Computed values

hexagonal 4H-SiC(0001) with one OH per top-layer Si, ordered monolayer of the aminosilane C16H37NSi (O-H* + R-SiMe2(NMe2) → O-SiMe2R* + HNMe2, R = dodecyl), 2.04 molecules per square nanometre, with 1 in the computational cell
functional: optB88-vdW on rev-vdW-DF2 geometries
remark: this kind of calculation missed its lab check; on the hexagonally stacked one of this polytype's two terraces; such changes were mostly too negative; the uncoated slab has two close forms, which differ in work function
work function change upon coating (vacuum level shift, no band bending): 0.06 eV

diamond(111) with each outermost C atom bearing one H, ordered monolayer of the alkyne C20H38 (C-H* + R-C≡CH → C-CH=CHR*, R = octadecyl), 4.56 molecules per square nanometre, with 1 in the computational cell
functional: BEEF-vdW on rev-vdW-DF2 geometries
remark: this kind of calculation missed its lab check; such changes were mostly too negative
work function change upon coating (vacuum level shift, no band bending): -0.48 eV

adsorbate-free ZrN(100), ordered monolayer of the carboxylic acid C11H5F17O2 (R-COOH → RCOO* + ½ H2, R = 1H,1H,2H,2H-perfluorodecyl), 3.82 molecules per square nanometre, with 2 in the computational cell
functional: BEEF-vdW on rev-vdW-DF2 geometries
remark: this kind of calculation missed its lab check; such changes were mostly too negative
overlayer-induced change in work function ΔW: 2.24 eV

adsorbate-free NiAl(110), ordered monolayer of the thiol C4H10S (R-SH → RS* + ½ H2, R = butyl), 4.33 molecules per square nanometre, with 1 in the computational cell
functional: rev-vdW-DF2
remark: this kind of calculation missed its lab check; such changes were mostly too negative
overlayer-induced change in work function ΔW: -1.29 eV

pristine Pt(111), ordered monolayer of the phosphonic acid C8H19O3P (R-PO(OH)2 → RPO3* + H2, R = octyl), 4.28 molecules per square nanometre, with 2 in the computational cell
functional: r2SCAN+rVV10 on rev-vdW-DF2 geometries
remark: this kind of calculation missed its lab check; such changes were mostly too negative
overlayer-induced change in work function ΔW: -1.46 eV

adsorbate-free GaN(10-10), ordered monolayer of the carboxylic acid C12H24O3 (R-COOH → RCOO* + H*, R = 11-hydroxyundecyl, H* on a surface anion), 4.06 molecules per square nanometre, with 2 in the computational cell
functional: r2SCAN+rVV10 on rev-vdW-DF2 geometries
remark: this kind of calculation missed its lab check; such changes were mostly too negative
work function change upon coating (vacuum level shift, no band bending): -0.21 eV

bare MgO(100), ordered monolayer of the sulfonic acid C18H38O3S (R-SO3H → RSO3* + H*, R = octadecyl, H* on a surface anion), 3.25 molecules per nm², 2 per cell
functional: optB88-vdW on rev-vdW-DF2 geometries
remark: this kind of calculation missed its lab check; such changes were mostly too negative
work function change upon coating (vacuum level shift, no band bending): 1.01 eV

adsorbate-free α-Al₂O₃(1-102), ordered monolayer of the amine C8H19N (R-NH2 → RNH2*, R = octyl), 2.74 molecules per square nanometre, with 2 in the computational cell
functional: optB88-vdW on rev-vdW-DF2 geometries
remark: this kind of calculation missed its lab check; such changes were mostly too negative
work function change upon coating (vacuum level shift, no band bending): -1.71 eV

bare RuAl(110), ordered monolayer of the phosphonic acid C6H7O3P (R-PO(OH)2 → RPO3* + H2, R = phenyl), 3.99 molecules per nm², 2 per cell
functional: optB88-vdW on rev-vdW-DF2 geometries
remark: this kind of calculation missed its lab check; r2SCAN+rVV10's magnetism here may be an artefact; such changes were mostly too negative; noisy by about 0.05 eV
overlayer-induced change in work function ΔW: -1.36 eV

bare rutile TiO₂(110), ordered monolayer of the amine C12H27N (R-NH2 → RNH2*, R = dodecyl), 3.49 molecules per square nanometre, with 2 in the computational cell
functional: BEEF-vdW on rev-vdW-DF2 geometries
remark: this kind of calculation missed its lab check; sensitive to the slab's thickness; such changes were mostly too negative
work function change upon coating (vacuum level shift, no band bending): -2.12 eV

pristine Al(111), ordered monolayer of the sulfonic acid C12H26O3S (R-SO3H → RSO3* + ½ H2, R = dodecyl), 4.15 molecules per square nanometre, with 2 in the computational cell
functional: r2SCAN+rVV10 on rev-vdW-DF2 geometries
remark: this kind of calculation missed its lab check; such changes were mostly too negative; a thicker slab binds a little more weakly
overlayer-induced change in work function ΔW: -1.17 eV

Si(111), with one OH on each top Si atom, ordered monolayer of the aminosilane C12H29NSi (O-H* + R-SiMe2(NMe2) → O-SiMe2R* + HNMe2, R = octyl), 3.13 molecules per square nanometre, with 2 in the computational cell
functional: rev-vdW-DF2
remark: this kind of calculation missed its lab check; such changes were mostly too negative; includes a rearrangement of the surface
work function change upon coating (vacuum level shift, no band bending): -0.33 eV

pristine Ta-terminated θ-TaN (0001) surface, ordered monolayer of the carboxylic acid C11H5F17O2 (R-COOH → RCOO* + ½ H2, R = 1H,1H,2H,2H-perfluorodecyl), 3.36 molecules per square nanometre, with 1 in the computational cell
functional: rev-vdW-DF2
remark: this kind of calculation missed its lab check; such changes were mostly too negative; a carboxylate has bent over, and binds through its carbon too
overlayer-induced change in work function ΔW: -0.48 eV

adsorbate-free RuO₂(110), ordered monolayer of the phosphonic acid C4H11O3P (R-PO(OH)2 → RPO3H* + H*, R = butyl, H* on a surface anion), 5.1 molecules per square nanometre, with 2 in the computational cell
functional: optB88-vdW on rev-vdW-DF2 geometries
remark: this kind of calculation missed its lab check; r2SCAN+rVV10's magnetism here may be an artefact; such changes were mostly too negative; noisy by about 0.05 eV; not every molecule is bonded to the surface; a proton has passed between the heads, so the equation gives their average form; without spin, though the layer may be magnetic
overlayer-induced change in work function ΔW: -0.55 eV

adsorbate-free AlN(10-10), ordered monolayer of the carboxylic acid C12H22O2 (R-COOH → RCOO* + H*, R = undec-10-enyl, H* on a surface anion), 3.24 molecules per square nanometre, with 1 in the computational cell
functional: rev-vdW-DF2
remark: this kind of calculation missed its lab check; such changes were mostly too negative
work function change upon coating (vacuum level shift, no band bending): -1.27 eV

pristine Rh(111), ordered monolayer of the phosphonic acid C11H23O3P (R-PO(OH)2 → RPO3H* + ½ H2, R = undec-10-enyl), 4.6 molecules per square nanometre, with 2 in the computational cell
functional: BEEF-vdW on rev-vdW-DF2 geometries
remark: this kind of calculation missed its lab check; such changes were mostly too negative
overlayer-induced change in work function ΔW: -1.31 eV

pristine Pd(111), ordered monolayer of the thiol C8H18S (R-SH → RS* + ½ H2, R = octyl), 4.36 molecules per square nanometre, with 2 in the computational cell
functional: optB88-vdW on rev-vdW-DF2 geometries
remark: this kind of calculation missed its lab check; r2SCAN+rVV10's magnetism here may be an artefact; such changes were mostly too negative; noisy by about 0.05 eV
overlayer-induced change in work function ΔW: -1.60 eV

bare rutile SnO₂(110), ordered monolayer of the thiol C6H6S (R-SH → RS* + H*, R = phenyl, H* on a surface anion), 4.66 molecules per square nanometre, with 2 in the computational cell
functional: rev-vdW-DF2
remark: this kind of calculation missed its lab check; sensitive to the slab's thickness; such changes were mostly too negative; may be far off, as the layer closes the slab's gap
work function change upon coating (vacuum level shift, no band bending): -2.30 eV

clean (001) surface of monoclinic ZrO₂, ordered monolayer of the alcohol C18H38O (R-OH → RO* + H*, R = octadecyl, H* on a surface anion), 3.73 molecules per square nanometre, with 1 in the computational cell
functional: r2SCAN+rVV10 on rev-vdW-DF2 geometries
remark: this kind of calculation missed its lab check; such changes were mostly too negative; the surface may rebuild to a lower form
work function change upon coating (vacuum level shift, no band bending): -1.30 eV

bare CoSi2(111), ending in a Si-Co-Si trilayer, ordered monolayer of the phosphonic acid C12H27O3P (R-PO(OH)2 → RPO3H* + ½ H2, R = dodecyl), 4.1 molecules per nm², 2 per cell
functional: r2SCAN+rVV10 on rev-vdW-DF2 geometries
remark: this kind of calculation missed its lab check; such changes were mostly too negative; a proton has passed between the heads, so the equation gives their average form; includes a rearrangement of the surface
overlayer-induced change in work function ΔW: -3.31 eV

bare tetragonal SrTiO3(001), TiO2-ended, ordered monolayer of the thiol C4H10S (R-SH → RS* + H*, R = butyl, H* on a surface anion), 3.3 molecules per square nanometre, with 1 in the computational cell
functional: rev-vdW-DF2
remark: this kind of calculation missed its lab check; such changes were mostly too negative
work function change upon coating (vacuum level shift, no band bending): 0.27 eV

bare Ir(111), ordered monolayer of the carboxylic acid C12H25NO2 (R-COOH → RCOO* + ½ H2, R = 11-aminoundecyl), 5.24 molecules per nm², 1 per cell
functional: BEEF-vdW on rev-vdW-DF2 geometries
remark: this kind of calculation missed its lab check; such changes were mostly too negative
overlayer-induced change in work function ΔW: -2.99 eV

pristine Ru(10-10), ordered monolayer of the phosphonic acid C8H19O3P (R-PO(OH)2 → RPO3H* + ½ H2, R = octyl), 4.36 molecules per square nanometre, with 1 in the computational cell
functional: optB88-vdW on rev-vdW-DF2 geometries
remark: this kind of calculation missed its lab check; such changes were mostly too negative; noisy by about 0.05 eV
overlayer-induced change in work function ΔW: -1.53 eV

pristine Re(0001), ordered monolayer of the thiol C4H10S (R-SH → RS* + ½ H2, R = butyl), 4.36 molecules per square nanometre, with 2 in the computational cell
functional: r2SCAN+rVV10 on rev-vdW-DF2 geometries
remark: this kind of calculation missed its lab check; such changes were mostly too negative
overlayer-induced change in work function ΔW: -1.81 eV

bare rutile GeO₂(110), ordered monolayer of the sulfonic acid C8H18O3S (R-SO3H → RSO3* + H*, R = octyl, H* on a surface anion), 2.8 molecules per square nanometre, with 1 in the computational cell
functional: rev-vdW-DF2
remark: this kind of calculation missed its lab check; sensitive to the slab's thickness; such changes were mostly too negative
work function change upon coating (vacuum level shift, no band bending): -1.87 eV

pristine W(110), ordered monolayer of the carboxylic acid C12H25NO2 (R-COOH → RCOO* + ½ H2, R = 11-aminoundecyl), 4.04 molecules per square nanometre, with 2 in the computational cell
functional: r2SCAN+rVV10 on rev-vdW-DF2 geometries
remark: this kind of calculation missed its lab check; such changes were mostly too negative; a carboxylate has bent over, and binds through its carbon too
overlayer-induced change in work function ΔW: -2.35 eV

pristine Ag(111), ordered monolayer of the thiol C11H24OS (R-SH → RS* + ½ H2, R = 11-hydroxyundecyl), 5.56 molecules per square nanometre, with 2 in the computational cell
functional: r2SCAN+rVV10 on rev-vdW-DF2 geometries
remark: this kind of calculation missed its lab check; without the metal adatoms that real thiolates bind; such changes were mostly too negative
overlayer-induced change in work function ΔW: 0.48 eV

pristine Nb(110), ordered monolayer of the thiol C8H18S (R-SH → RS* + ½ H2, R = octyl), 3.72 molecules per square nanometre, with 2 in the computational cell
functional: BEEF-vdW on rev-vdW-DF2 geometries
remark: this kind of calculation missed its lab check; such changes were mostly too negative
overlayer-induced change in work function ΔW: -1.79 eV

unpassivated (10-10) face of wurtzite ZnO, ordered monolayer of the carboxylic acid C7HF5O2 (R-COOH → RCOO* + H*, R = pentafluorophenyl, H* on a surface anion), 3.98 molecules per square nanometre, with 2 in the computational cell
functional: BEEF-vdW on rev-vdW-DF2 geometries
remark: this kind of calculation missed its lab check; such changes were mostly too negative
work function change upon coating (vacuum level shift, no band bending): 0.91 eV

pristine Au(111), ordered monolayer of the alcohol C12H26O (R-OH → RO* + ½ H2, R = dodecyl), 5.49 molecules per square nanometre, with 2 in the computational cell
functional: rev-vdW-DF2
remark: this kind of calculation missed its lab check; such changes were mostly too negative; without the herringbone reconstruction
overlayer-induced change in work function ΔW: -0.76 eV

bare TiN(100), ordered monolayer of the alcohol C10H5F17O (R-OH → RO* + ½ H2, R = 1H,1H,2H,2H-perfluorodecyl), 2.8 molecules per nm², 1 per cell
functional: r2SCAN+rVV10 on rev-vdW-DF2 geometries
remark: this kind of calculation missed its lab check; such changes were mostly too negative
overlayer-induced change in work function ΔW: 0.96 eV

bare Mo₂N(001) in its β phase, ordered monolayer of the thiol C12H26S (R-SH → RS* + ½ H2, R = dodecyl), 5.54 molecules per square nanometre, with 1 in the computational cell
functional: rev-vdW-DF2
remark: this kind of calculation missed its lab check; r2SCAN+rVV10's magnetism here may be an artefact; such changes were mostly too negative
overlayer-induced change in work function ΔW: -0.71 eV